## non-crystalline InGaZnO<sub>4</sub>, In atom (bonded to 5 O at 2.05 to 2.32 Å), defect-free, quenched sample 4
HSE06 on r2SCAN geometries results
remark: such values missed their lab check, which had only other elements; a learned potential made the glass
quadrupole coupling C_Q of ¹¹⁵In: 408 MHz